Computed values

Q: What does r2SCAN+rVV10 give for Zn26SnTe27 in Cm, monoclinic?
A: The magnetic moment is 0.00 μB/atom.